Q: What does r²SCAN give for Ge at the Sc position (Ge_Sc) in ordered Sc0.125Al0.875N (No. 8) (ordered alloy) (remark: this charge state isn't settled)?
A: The distance from the Ge atom to its nearest neighbour, N (charge +1) is 1.87 Å, the displacement of the Ge atom from the lattice site (charge +1) is 0.05 Å, the distance from the Ge atom to its nearest neighbour, N (charge 0) is 1.97 Å, the displacement of the Ge atom from the lattice site (charge 0) is 0.23 Å, the distance from the Ge atom to its nearest neighbour, N (charge -1) is 1.98 Å and the displacement of the Ge atom from the lattice site (charge -1) is 0.08 Å.